First-principles data

According to HSE, a Sr substitutional on Hf complexed with a Sc substitutional on Hf (SrHf–ScHf) in o-hafnium(IV) oxide (Pca2_1) (most stable geometry for each charge state) (remark: the pair may not be bound; its two charges lie on unlike sites or axes; not checked against measurements) has a (-/3-) defect level above the top of the valence band of 1.63 eV, a shift per unit pressure of the (-1/-3) defect level measured from the valence band edge, ET − EV of 8 meV/GPa and a pressure derivative of the (-1/-3) level depth below the conduction-band minimum of 1 meV/GPa.
At the RPBE ΔSCF on r2SCAN+rVV10 geometries level, a C atom (bonded to 2 F, and to 3 Mo of the surface) of intact adsorbed CF2 on pristine Mo(110) (adsorbed at a surface density of 0.89 × 10¹⁴ per cm²) (remark: its lab check passed, but had no case like this; at best metastable, as a reacted form is lower) shows a BE(C 1s) relative to the Fermi edge with single-line experimental calibration of 286.60 eV.
According to HSE06 on r2SCAN geometries, a Ga atom (bonded to 4 O; 3.88 Å from the defect) at an O vacancy (charge +2; the missing O was bonded to 3 Ga; nearest metals Ga at 2.0 Å, Ga at 2.1 Å, Ga at 2.7 Å, Ga at 2.7 Å and Zn at 3.2 Å) in amorphous Ga-Zn oxide (Ga:Zn = 5:1) (remark: such values missed their lab check; a learned potential made the glass) has a ⁷¹Ga QCC (C_Q) of 18.0 MHz.
According to r2SCAN+rVV10, one NH3 molecule in BSG oxide with a 4:15 B-to-Si atomic ratio (simulation cell Si30B8O72) (most favorable site in one cell, center to nearest glass atom 2.13 Å before insertion, shortest contact after insertion 1.64 Å for N–B) (remark: not checked against measurements; the glass is a bond-switching model) has a ΔE_sol (free gas → dissolved state, negative if exothermic) of -1.05 eV and a zero-point correction to the dissolution energy of 0.18 eV.